{"compound": "a free-standing (100) film of 6 cation layers cut from polar orthorhombic (Pca21) Hf0.5Zr0.5O2", "system": "polar axis c, Hf and Zr in alternate planes, 1×2 cell, bare, doped with 2 Sm for Hf and 1 O vacancy per 51 Å² cell, dopants in the middle layers", "method": "r2SCAN on r2SCAN+rVV10 geometries", "remark": "not checked against measurements; the doped film is only metastable; includes a rearrangement of a face; its sign can depend on which middle layer the dopants took", "change on doping in the vacuum-level step (face with the higher vacuum level before doping minus face with the lower vacuum level before doping) [eV]": -0.46}
{"compound": "a free-standing (111) film of 6 cation layers cut from polar orthorhombic (Pca21) Hf0.5Zr0.5O2", "system": "polar axis c, Hf and Zr in alternate planes, with 1 × (OH⁻ added on the positive face and H⁺ added on the negative face), doped with 1 Si for Hf per 45 Å² cell, dopants in the outermost cation layer at the polarization's positive face", "method": "r2SCAN+rVV10", "remark": "not checked against measurements; sensitive to the arrangement of H", "change on doping in the vacuum-level step (polarization's positive face minus polarization's negative face) [eV]": -0.28}
{"compound": "a free-standing (101) film of 6 cation layers cut from tetragonal (P42/nmc) HfO2", "system": "indexed on a 3.6 × 3.6 × 5.2 Å cell, with 2 H2O taken up on each face, doped with 1 Al for Hf and 1 interstitial H per 45 Å² cell, dopants in the middle layers", "method": "r2SCAN on r2SCAN+rVV10 geometries", "remark": "not checked against measurements; the doped film is only metastable; sensitive to the arrangement of H; its sign can depend on which middle layer the dopants took", "change on doping in the vacuum-level step (face with the higher vacuum level before doping minus face with the lower vacuum level before doping) [eV]": 0.20}